* I41/a BaMoO4(001) on Fm-3m NaCl(100): r2SCAN+rVV10 interfacial work of separation 0.592 J m⁻², shortest interatomic distance across the interface 2.30 Å, dipole-induced potential shift at the interface 0.267 eV
* NiAl(110) on W2C(101) (ζ-Fe2N structure): r2SCAN+rVV10 interfacial work of separation 3.31 J m⁻², work of adhesion W<sub>ad</sub> (at most 2γ_metal) 3.31 J m⁻², equilibrium interfacial distance d<sub>0</sub> 1.93 Å
* P42/mnm GeO2(100) on Fm-3m CaS(100): r2SCAN+rVV10 interfacial work of separation 0.317 J m⁻², shortest interatomic distance across the interface 2.83 Å, dipole-induced potential shift at the interface 0.556 eV
* strontium nitride iodide (0001) [R-3m]/alumina(100) [C2/m] interface: r2SCAN+rVV10 interfacial work of separation 0.172 J m⁻², shortest interatomic distance across the interface 3.48 Å, dipole-induced potential shift at the interface -0.231 eV
* P63/mmc AuSn(10-11) on R-3m KPrTe2(10-14): r2SCAN+rVV10 (remark: this method failed a lab check: work of separation) interfacial work of separation 0.751 J m⁻²
* tellurium dioxide (101) [P4<sub>1</sub>2<sub>1</sub>2]/barium stannate (100) [Pm-3m] interface: r2SCAN+rVV10 interfacial work of separation 1.26 J m⁻², shortest interatomic distance across the interface 2.05 Å, dipole-induced potential shift at the interface 0.202 eV
* Pm-3m Ti3AlN(100) on Fm-3m BaS(100): r2SCAN+rVV10 (remark: this method failed a lab check: work of separation) interfacial work of separation 0.815 J m⁻²
* Zr<sub>2</sub>Ni(101) [I4/mcm]/lead selenide (110) [Fm-3m] interface: r2SCAN+rVV10 (remark: this method failed a lab check: work of separation) interfacial work of separation 2.53 J m⁻²
* R3m InSe(0001) on R-3m KNdTe2(10-11), fit 2: r2SCAN+rVV10 interfacial work of separation 0.202 J m⁻², shortest interatomic distance across the interface 3.28 Å, dipole-induced potential shift at the interface 0.456 eV
* molybdenum disulfide (0001) [R3m]/gallium arsenide (111)B [F-43m] interface, lattice match 2: r2SCAN+rVV10 interfacial work of separation 0.376 J m⁻², shortest interatomic distance across the interface 2.46 Å, dipole-induced potential shift at the interface -0.160 eV
* Ni(111) on SiO2(100) (rutile structure): r2SCAN+rVV10 (remark: this method failed a lab check: a work of adhesion's change between two substrates) interfacial work of separation 0.650 J m⁻², work of adhesion W<sub>ad</sub> (at most 2γ_metal) 0.648 J m⁻², wetting angle θ 138 deg [experimental value: Ni on SiO2: work of adhesion = 1.02 J/m² (liquid metal, sessile drop)]
* strontium sulfide (100) [Fm-3m]/thorium disulfide (100) [Pnma] interface: r2SCAN+rVV10 interfacial work of separation 0.334 J m⁻², shortest interatomic distance across the interface 3.19 Å, dipole-induced potential shift at the interface -0.636 eV
* sodium(100) [Im-3m]/FeCo(110) [Pm-3m] interface: r2SCAN+rVV10 interfacial work of separation 1.41 J m⁻², shortest interatomic distance across the interface 2.82 Å, ΔΦ (film relative to the substrate) -2.36 eV
* palladium(001)/Sr-terminated strontium hafnate (010) (orthorhombic perovskite type): r2SCAN+rVV10 (remark: this method failed a lab check: a work of adhesion's change between two substrates) interfacial work of separation 1.23 J m⁻², work of adhesion W<sub>ad</sub> (at most 2γ_metal) 1.23 J m⁻², wetting angle θ 115 deg
* barium oxide (100) [Fm-3m]/zinc telluride (100) [F-43m] interface: r2SCAN+rVV10 interfacial work of separation 0.821 J m⁻², shortest interatomic distance across the interface 1.92 Å, dipole-induced potential shift at the interface -2.79 eV
* Fd-3m LaRh2(111) on P63/mmc C(0001): r2SCAN+rVV10 interfacial work of separation 1.28 J m⁻², shortest interatomic distance across the interface 2.15 Å, ΔΦ (film relative to the substrate) -1.23 eV